crystal  space group  functional  net magnetic moment μ [Bohr magnetons per atom]
MnTiN2  Pna21  r2SCAN  0.00